Simulation summary

At the r²SCAN+D3(BJ)+SOC level, CdZr3N4 [I4/mmm] shows an average DOS within approximately ±0.2 eV of the Fermi level of 0.254 states/eV per atom.
At the WC level, Ta2Nb2VN5 [P3m1] shows an average DOS within approximately ±0.2 eV of the Fermi level of 0.106 states/eV per atom.
According to r2SCAN, alpha-Ta2C (biaxial ε∥ = -0.8%, (11-20) plane) has an average DOS within approximately ±0.2 eV of the Fermi level of 0.231 states/eV per atom, a ΔE vs. the undeformed cell of 3.153 meV atom⁻¹ and a mean in-plane stress σ∥ (positive = tensile) of -4.659 GPa.
According to PBEsol, Ti3MnFe2 [P4/mmm] has an average DOS within approximately ±0.2 eV of the Fermi level of 0.591 states/eV per atom, a near-EF spin polarization of -30.96 %, a Voigt–Reuss–Hill shear modulus of 89.01 GPa, a Young's modulus (Voigt–Reuss–Hill average) of 232.9 GPa, a c11 of 377.8 GPa and a c12 of 117.9 GPa.